amorphous InGaZnO4 of low density (5.24 g/cm³), In atom (with a share of the trapped electrons; neighbours O at 2.12, 2.14 and 2.34 Å; nearest metal Zn at 2.82 Å; 1.46 Å from the defect) at an O vacancy (charge 0; the missing O was bonded to 2 In and 2 Zn; nearest metals In at 1.5 Å, Zn at 2.3 Å, In at 2.3 Å, Zn at 3.3 Å and Ga at 3.4 Å)
functional: r2SCAN
remark: such values missed their lab check, which had only other elements; a learned potential made the glass
¹¹⁵In C_Q: 400 MHz
quadrupole asymmetry parameter η: 0.64